Simulation summary

compound; system; functional; remark; result
amorphous sp²-bonded BN; reaction B-N + H2S → B-SH + H-N of one molecule with one B-N bond, at one 1.46 Å bond picked as typical, with the attacked B bonded to 3 N, and the leaving N to 3 B at angles of 121° and 129° to the bond, in the product; r2SCAN+rVV10; the glass is a bond-switching model; "Bader charge on B at the site of attack 2.14 e; Bader effective charge of the departing N atom -1.92 e; Bader charge on the S atom of the molecule -0.59 e; net atomic charge of the transferred H from Bader analysis 0.40 e"
Si28B6P4O75 model of BPSG with three B and two P for every 14 Si; reaction B-O + CH3OH → B-OCH3 + H-O of one molecule with one B-O bond, at one 1.37 Å bond picked for a low transition state, with the attacked B bonded to 3 O, and the leaving O to 1 B and 1 Si at an angle of 125° to the bond, before the molecule comes; r2SCAN+rVV10; the glass is a bond-switching model; "Bader charge on B at the site of attack 2.41 e; Bader effective charge of the departing O atom -1.62 e"